First-principles data

1. Ru (P63/mmc), cleavage through a sheet of Pb on Ru sites in the (0001) plane, 3.95 Pb per nm² or 1 per 4 primitive cells of the plane, neutral cell, cut between atomic planes 2.13 Å apart: RPBE on rescaled r2SCAN geometries (remark: the same calculation in r2SCAN missed its lab check; may be of another magnetic state) change in the relaxed work of separation per Pb atom (its segregation energy from the crystal to the new surface, negative if it embrittles) -3.44 eV, relative change in the relaxed work of separation (from the pure crystal's) -43.7 %